Calculated properties

Calculations on a top Ni atom (originally bonded to 5 Cl) carrying 1 TMEDA (TMEDA = tetramethylethylenediamine) on NiCl$_{2}$ (10$\bar{1}$4) surface (cell area 1.44 nm²) with r²SCAN+rVV10 yield a Bader charge of the Ni atom of 1.12 e, a total Bader charge on the ligands of 0.25 e, a displacement of the Ni atom away from the surface of 0.35 Å, a d$_{min}$(Ni–surface) of 2.34 Å and a remaining back-bond count of the Ni atom to the surface of 5.